In the lab, Si (Fd-3m) at ambient pressure shows a bulk modulus of 99 GPa (experimental reference value). diamond cubic silicon (space group Fd-3m) (at 1.5 GPa) was studied in GFN1-xTB (tight binding), where its bulk modulus equals 94 GPa.
MoMnNi2 (space group P4/mmm) was studied in SevenNet-0 (machine-learned potential) (remark: not the ground state; doubtful: it relaxed to a cell whose proportions differ from the given one's by over 8%), where its single-crystal elastic constant C44 equals 88.73 GPa and its Poisson's ratio (Hill) equals 0.379.